DFT results

- Ag3MnO8P2 (space group P-1, no. 2): r2SCAN+U hole mass (at 9° from the normal to the ac plane) 2.1 m_e, hole mass (at 11° from a) 2.9 m_e, hole mass (at 2° from c) 9.2 m_e
- K2USb2Se6 (space group C2/m): r2SCAN+rVV10 hole mass (along b) 1.0 m_e, hole mass (along a) 3.0 m_e
- K2Li2ThO4 (space group C2/m): r²SCAN hole mass (along b) 2.5 m_e, hole mass (at 3° from the normal to the bc plane) 3.3 m_e, hole mass (at 3° from c) 7.6 m_e
- BiCuS2 (space group Pnma): r2SCAN+rVV10 hole mass (along a) 1.8 m_e, hole mass (along b) 2.1 m_e, hole mass (along c) 3.8 m_e
- Cs3S8Sc3Ti (space group R-3m, no. 166): r2SCAN+rVV10 hole mass (in the ab plane) 0.47 m_e, hole mass (along c) 18 m_e
- FeO4SiZn (space group Cmcm, no. 63): r2SCAN+U hole mass (along a) 5.1 m_e, hole mass (along c) 10 m_e
- Cs2Sn2Ge2O7 (space group P-3m1): r²SCAN hole mass (in the ab plane) 3.4 m_e, hole mass (along c) 8.3 m_e
- Li5S4Sb (space group Immm, no. 71): r²SCAN hole mass (along a) 0.31 m_e, hole mass (along b) 0.41 m_e
- Ag2NiCr2S6 (space group C2/m): r²SCAN hole mass (along b) 0.85 m_e, hole mass (at 8° from the normal to the bc plane) 2.0 m_e, hole mass (at 8° from c) 3.3 m_e
- RbS3SnTl (space group Cmcm, no. 63): r2SCAN+rVV10 hole mass (along c) 0.90 m_e, hole mass (along a) 0.91 m_e, hole mass (along b) 19 m_e
- NaNpI6 (space group R-3): r2SCAN+rVV10 hole mass (in the ab plane) 11 m_e, hole mass (along c) 6.9 m_e
- C5H6N2O2S (space group P-1): r2SCAN+rVV10 hole mass (at 4° from [110]) 1.3 m_e, hole mass (at 7° from [1−1−1]) 5.9 m_e, hole mass (at 28° from [1−10]) 42 m_e